Calculated properties

According to SevenNet-l3i5 (machine-learned potential), orthorhombic Ti$_2$SeS [Pmm2, #25] (biaxially strained by +2.4% in the (010) plane) has a strain energy of 13.19 meV atom⁻¹ and an average of the two in-plane principal stresses (tension taken as positive) of 5.297 GPa.
At the PET-MAD-S 1.6 (machine-learned potential) level, trigonal SnSi$_4$C$_5$ [P3m1, #156] (uniaxial [1$\bar{1}$00] strain of -3%) shows a strain energy of 12.18 meV atom⁻¹ and an axial stress under uniaxial loading (tensile positive) of -11.50 GPa.
According to DFT-PBEsol, monoclinic In$_7$N$_2$P$_3$As$_2$ [Cm, #8] ((010)-plane biaxial strain: -1.5%, cell clamped out of plane) has a strain energy of 5.996 meV atom⁻¹ and an average of the two in-plane principal stresses (tension taken as positive) of -2.817 GPa.
According to DFT (LDA), nitratine (nitrate of soda) (+2.25% [0001]/[11$\bar{2}$0] shear strain) has a strain energy of 0.409 meV atom⁻¹ and a tangential stress of 0.460 GPa.
According to SevenNet-0+D3(BJ) (machine-learned potential), GaB5N6 [P-62m] (-2.4% biaxial strain in the (11-20) plane, other dimensions held) (remark: doubtful: it relaxed to a cell whose proportions differ from the given one's by over 8%) has a strain energy of 12.91 meV atom⁻¹ and an average of the two in-plane principal stresses (tension taken as positive) of -8.662 GPa.
According to DFT-r2SCAN, trigonal Cd$_2$SeTe [P3m1, #156] (biaxially strained by +3% in the (0001) plane) has a strain energy of 12.46 meV atom⁻¹ and an average of the two in-plane principal stresses (tension taken as positive) of 2.155 GPa.
According to DFT-PBEsol, rhombohedral NaAuC$_2$N$_2$ [R$\bar{3}$, #148] (biaxially strained by -1% in the (0001) plane) has a strain energy of 0.499 meV atom⁻¹ and an average of the two in-plane principal stresses (tension taken as positive) of -0.336 GPa.
At the SevenNet-l3i5 (machine-learned potential) level, hexagonal MnNiP [P$\bar{6}$2m, #189] (biaxially strained by +3% in the (0001) plane) shows a strain energy of 13.30 meV atom⁻¹ and an average of the two in-plane principal stresses (tension taken as positive) of 5.327 GPa.
According to PET-OMat-S (machine-learned potential), monoclinic Hf$_3$ZrC$_2$N$_2$ [C2/m, #12] (biaxially strained by +1.2% in the (001) plane) has a strain energy of 5.486 meV atom⁻¹ and an average of the two in-plane principal stresses (tension taken as positive) of 5.903 GPa.
At the rev-vdW-DF2 level, Ge4S2SeTe [Pm] (-2% biaxial strain in the (001) plane) shows a strain energy of 6.036 meV atom⁻¹ and an average of the two in-plane principal stresses (tension taken as positive) of -2.055 GPa.
According to DFT-PBE, orthorhombic TlTaO$_4$ [Cmc2$_1$, #36] (biaxially strained by -0.8% in the (001) plane) has a strain energy of 1.574 meV atom⁻¹ and an average of the two in-plane principal stresses (tension taken as positive) of -2.012 GPa.
According to GFN1-xTB (tight binding), trigonal GaAl$_3$As$_4$ [P$\bar{3}$m1, #164] (biaxially strained by -1.2% in the (11$\bar{2}$0) plane) (remark: doubtful: it relaxed to a cell whose proportions differ from the given one's by over 8%) has a strain energy of 1.555 meV atom⁻¹ and an average of the two in-plane principal stresses (tension taken as positive) of -1.377 GPa.
According to PET-OMat-S (machine-learned potential), tetragonal MnFeAs [P4/nmm, #129] (biaxially strained by +1% in the (001) plane) has a strain energy of 1.340 meV atom⁻¹ and an average of the two in-plane principal stresses (tension taken as positive) of 1.587 GPa.
According to DFT-PBE, hexagonal CaFCl [P6$_3$/mmc, #194] (biaxially strained by +2% in the (11$\bar{2}$0) plane) has a strain energy of 2.183 meV atom⁻¹ and an average of the two in-plane principal stresses (tension taken as positive) of 0.851 GPa.
According to RPBE+D3, rhombohedral InAlPSb [R3m, #160] (biaxially strained by +4.5% in the (0001) plane) has a strain energy of 33.85 meV atom⁻¹ and an average of the two in-plane principal stresses (tension taken as positive) of 4.082 GPa.
According to rev-vdW-DF2, a 2D sheet of SnSSe (biaxial strain ε$_∥$ = +2.4%) has a strain energy of 11.28 meV atom⁻¹ and an avg. in-plane σ$_{2D}$ (tension > 0) of 1.703 N/m.
At the Stillinger-Weber (force field) level, CdTe (cadmium(II) telluride) (+1.5% [110]/[001] shear strain) shows a strain energy of 0.429 meV atom⁻¹ and a tangential stress of 0.266 GPa.
At the DFT-r2SCAN level, hexagonal MgAu$_2$Al [P6$_3$/mmc, #194] (uniaxial [0001] strain of -3%) (remark: doubtful) shows a strain energy of 8.914 meV atom⁻¹.
According to rVV10, In3GaSe3S [P3m1] (+2% biaxial strain in the (0001) plane, other dimensions held) has a strain energy of 5.839 meV atom⁻¹ and an average of the two in-plane principal stresses (tension taken as positive) of 1.574 GPa.
According to MACE-MPA-0 (machine-learned potential), monoclinic InGa$_2$AlO$_6$ [Cm, #8] ((001)-plane biaxial strain: +1.5%, cell clamped out of plane) has a strain energy of 5.318 meV atom⁻¹ and an average of the two in-plane principal stresses (tension taken as positive) of 4.757 GPa.
According to PET-OMAD-S (machine-learned potential), monoclinic HfSiC$_2$ [Cm, #8] (+6.75% [010]/[100] shear strain) has a strain energy of 11.01 meV atom⁻¹ and a tangential stress of 3.825 GPa.
According to MACE-MPA-0 (machine-learned potential), monoclinic NaScMn$_4$As$_4$ [C2/m, #12] (biaxially strained by +2% in the (010) plane) has a strain energy of 3.395 meV atom⁻¹ and an average of the two in-plane principal stresses (tension taken as positive) of 1.527 GPa.
According to MEAM (force field), wurtzite AlN [P63mc] (+3% biaxial strain in the (0001) plane) has a strain energy of 17.37 meV atom⁻¹ and an average of the two in-plane principal stresses (tension taken as positive) of 8.063 GPa.
According to rigid-ion Morse (force field), monoclinic Sr$_2$ZrSnO$_6$ [C2/m, #12] (biaxially strained by +1.5% in the (001) plane) has a strain energy of 5.206 meV atom⁻¹ and an average of the two in-plane principal stresses (tension taken as positive) of 3.993 GPa.
According to SevenNet-l3i5 (machine-learned potential), hexagonal HfW$_2$MoN$_4$ [P$\bar{6}$m2, #187] (uniaxial [0001] strain of +0.5%) has a strain energy of 0.455 meV atom⁻¹ and an axial stress under uniaxial loading (tensile positive) of 2.752 GPa.
According to MACE-MPA-0 (machine-learned potential), tetragonal MnAu$_2$ [I4/mmm, #139] (biaxially strained by +3% in the (001) plane) has a strain energy of 12.86 meV atom⁻¹ and an average of the two in-plane principal stresses (tension taken as positive) of 3.950 GPa.
At the DFT-r2SCAN level, monoclinic GeSi$_2$O$_6$ [C2, #5] (uniaxial [001] strain of +2%) shows a strain energy of 1.593 meV atom⁻¹ and an axial stress under uniaxial loading (tensile positive) of 1.964 GPa.
According to DFT (LDA), GeTi3O8 [R3m] (+1.2% biaxial strain in the (0001) plane) has a strain energy of 2.407 meV atom⁻¹ and an average of the two in-plane principal stresses (tension taken as positive) of 1.432 GPa.
According to SevenNet-0 (machine-learned potential), tetragonal PbLaScO$_4$ [I4mm, #107] (uniaxial [001] strain of -1.5%) has a strain energy of 0.264 meV atom⁻¹ and an axial stress under uniaxial loading (tensile positive) of -0.390 GPa.
At the SevenNet-l3i5+D3(BJ) (machine-learned potential) level, tetragonal Sr$_3$HfTiO$_7$ [I4mm, #107] (biaxially strained by -1.2% in the (001) plane) shows a strain energy of 3.848 meV atom⁻¹ and an average of the two in-plane principal stresses (tension taken as positive) of -3.794 GPa.
At the Vashishta (force field) level, 4H-carborundum (biaxially strained by -0.75% in the (0001) plane) shows a strain energy of 1.634 meV atom⁻¹ and an average of the two in-plane principal stresses (tension taken as positive) of -3.491 GPa.
At the PET-MAD-S 1.6 (machine-learned potential) level, cubic Ba$_2$BiTaO$_6$ [Fm$\bar{3}$m, #225] (uniaxially strained by +3% along [111], zero transverse strain) shows a strain energy of 7.607 meV atom⁻¹ and an axial stress under uniaxial loading (tensile positive) of 4.889 GPa.